DFT results

Cd2MgZn3Te6 (P1) was studied in hybrid DFT (HSE06) (remark: doubtful: it includes the strain energy of another functional's geometry), where its alloy formation enthalpy from the Cc parent compounds CdZn2Te3 and CdMg2Te3 equals 4.261 meV atom⁻¹.